Simulation summary

formula; space group; system; theory; remark; result
intermediate of the gas-phase silylation Ir(hfac)(CO)2 + SiH4 → Ir(SiH3)(CO)2 + Hhfac; -; "singlet, whose only reacting bonds are the old Ir-O and the new Ir-Si; Hhfac: hexafluoroacetylacetone (enol), hfac: hexafluoroacetylacetonate"; ωB97X-D3(BJ); -; "entropy at 298 K and 1 bar relative to the separated reactants -131.2 J/(mol K); Ir-H distance (additional bond between the two reactants) 1.61 Å; Ir-H Mayer bond order (additional bond between the two reactants) 0.82; total Hirshfeld charge on the first reactant's atoms 0.09 e"
(100)-oriented Si slab with a 2×1 reconstruction and every dimer atom singly terminated by H; -; one impact of a neutral 50 eV Ar atom, incident at 55° from the normal, on a line that passes 1.74 Å from H 1.4 Å above the top and 0.54 Å from H 1.4 Å above the top, slab at 0 K, depths below the host's highest atom, negative above it; r2SCAN molecular dynamics; one trajectory, not a mean; "kinetic energy of the projectile (at 26.1 fs) 47.51 eV; kinetic energy of the projectile (at 30.4 fs) 43.09 eV; kinetic energy of the projectile (at 38.3 fs) 32.47 eV; kinetic energy of the projectile (at 55.4 fs) 30.46 eV; kinetic energy of the projectile (at 87.4 fs) 25.58 eV; kinetic energy of the projectile (at 134.7 fs) 18.37 eV"
GaN(10-10) slab whose top Ga atoms each carry one NH2 and whose top N atoms each carry one H; -; recoil ejection of NH2 from the surface, kick along the outward normal to the group NH2 as a whole, which has 1 N-Ga bond to the surface and whose N lies 0.73 Å below the highest atom, 0.99 nm² cell at 0 K; HSE06 on r2SCAN geometries; not checked against measurements; frozen-atom removal energy (to take neutral NH2 far away with every atom frozen) 3.92 eV
a parallel bilayer of CdCl2 on ZrSe2 sliding from AbC AbC to AbC BcA stacking; -; sites lettered from the bottom, anions in capitals, strained to a common lattice; HSE06-D3(BJ) on r2SCAN+rVV10 geometries; not checked against measurements; "change in the electrostatic potential step (vacuum above minus below) -34.6 mV; switchable 2D polarization (half the magnitude of the change in the vertical dipole per area) 0.153 pC/m"
SiC; P63mc; P on C's site at the C core of the basal 30° Shockley partial, 4H polytype, Burgers vector 1/3⟨1-100⟩, line along ⟨11-20⟩, glide plane (0001), core structure: glide set, with its core atoms paired along the line, one defect per 12.3 Å of line; r2SCAN; not checked against measurements; transition level above the bulk valence band (+1/-1, at the core) 1.67 eV
Si(SiH3)(OH)2-H + HF2⁻ + NH4⁺ (aq), Si-H bond cleavage (Si cluster); -; 3 further explicit waters, etchant at 1 mol/L, its parts already together, associative path; DLPNO-CCSD(T)/CBS//B3LYP-D4 plus ωB97M-V/SMD solvation; this method missed its lab check; "Gibbs energy barrier at 25 °C (largest rise from the reactants or any minimum reached first) 73.9 kJ/mol; log10 of the Eyring rate per bond in s⁻¹ (25 °C, 1 mol/L of preassociated etchant) -0.2"
the gas-phase dissociation Mo(NtBu)(OH) → Mo(OH) + NtBu; -; -; CCSD(T)//ωB97X-D3(BJ); "not checked against measurements; some of this molecule's thresholds have a large triples correction"; bond dissociation energy at 0 K 5.20 eV
surface reaction HCOOH_ads → HCOO_ads + H_ads on Rh(111) with 9.9 × 10¹⁴ cm⁻² of preadsorbed F; -; 1.01 nm² cell; harmonic transition-state theory on rev-vdW-DF2; "this method missed its lab check on clean surfaces' barriers; the barrier may be too high, as the path starts above the reactants' lowest state"; "log10 of the forward rate constant in s⁻¹ (200 °C) -2.0; log10 of the forward rate constant in s⁻¹ (300 °C) 0.5; log10 of the forward rate constant in s⁻¹ (400 °C) 2.4; log10 of the backward rate constant in s⁻¹ (300 °C, per site at unit coverages) 4.4"
pristine (0001) facet of β-phase Si3N4; -; "C atom (bonded to 3 H and Pt; C-Pt 2.03 Å; one of 2 alike) of intact adsorbed Pt(MeCp)Me3, coverage 0.67 per nm²"; PBEsol ΔSCF on r2SCAN+rVV10 geometries; "not checked against measurements; the surface is metastable, as it has a lower form; partly dissociated, with a bond stretched by over 18%; at best metastable, as a reacted form is lower"; core-level C 1s binding-energy shift (relative to C bonded to 3 H and Pt in gaseous Pt(MeCp)Me3) -0.01 eV
adsorbed MoCl5 on an unsupported WS2 monolayer; -; coverage 0.72 per nm², intact; RPBE-D3//r2SCAN+rVV10; "not checked against measurements; the gap nearly closes, so it's sensitive to the cell and method"; adsorption energy (negative if bound) -0.60 eV
α-cristobalite SiO2(101) with 4.9 single silanols per nm²; -; one impact of a neutral 50 eV Ar atom, incident along the normal, on a line that passes 0.60 Å from H 0.1 Å above the top and 1.31 Å from O 0.3 Å below the top, slab at 0 K, depths below the host's highest atom, negative above it; r2SCAN molecular dynamics; "the total energy wasn't well conserved; one trajectory, not a mean"; "kinetic energy of the slab (at 28.9 fs) 13.44 eV; kinetic energy of the slab (at 34.8 fs) 14.10 eV; kinetic energy of the slab (at 53.6 fs) 13.27 eV; kinetic energy of the slab (at 74.9 fs) 16.81 eV; kinetic energy of the slab (at 167.1 fs) 13.03 eV; kinetic energy of the slab (at 272 fs) 9.94 eV"
third transition state in the aqueous cleavage of the Si-O bond of SiF2-O in the ring SiF2O(SiH2O)3 (a cluster model of SiO2) by H3PO4; -; "3 further explicit waters, etchant at 1 mol/L, associative path; at this point: Si-O breaks"; ωB97M-V/SMD//B3LYP-D4; -; "Si-O Wiberg bond order (bond to the leaving group) 0.20; intrinsic atomic orbital charge on the central Si 2.03 e; intrinsic atomic orbital charge on the leaving O -0.87 e"
cubic Ir; Fm-3m; random substitution of iridium by tungsten, 2.9 per 100 lattice sites; PBEsol; -; "density 22.6 g/cm³; volume change from the perfect crystal with as many sites (uncertain by 0.5 points or more) 0.3 %"
Σ9 (221)[1-10] symmetric tilt grain boundary in face-centred cubic Al with Cd replacing Al at the boundary; -; one Cd atom per 0.48 nm² of boundary, pulled along its normal at 0 K with the lateral lattice held, 80-site bicrystal 5.6 Å across at its narrowest with boundaries 14 Å apart, strain counted from the clean bicrystal's length, tension positive; PBEsol; -; "normal stress (at 0% strain) -0.2 GPa; normal stress (at 3% strain) 2.8 GPa; normal stress (at 6% strain) 4.8 GPa; normal stress (at 9% strain) 6.4 GPa; normal stress (at 12% strain) 6.8 GPa; normal stress (at 15% strain) 7.5 GPa"
pristine (110) facet of GaAs; -; recoil ejection of As from the surface, kick 50° from the outward normal at a random open azimuth to the As atom, which has 3 As-Ga bonds to the surface and is outermost, 1.35 nm² cell at 0 K; RPBE on r2SCAN geometries; not checked against measurements; frozen-atom removal energy (to take neutral As far away with every atom frozen) 4.94 eV
amorphous Ga-Zn oxide (Ga:Zn = 2:1); -; "Ga atom (bonded to 4 O; 3.74 Å from the defect) at an O vacancy (charge 0; the missing O was bonded to 2 Ga and 1 Zn; nearest metals Ga at 1.5 Å, Ga at 1.6 Å, Zn at 3.3 Å, Ga at 3.3 Å and Ga at 3.5 Å)"; r2SCAN; "such values missed their lab check; a learned potential made the glass"; "quadrupole coupling C_Q of ⁷¹Ga -12.3 MHz; field-gradient asymmetry η 0.19"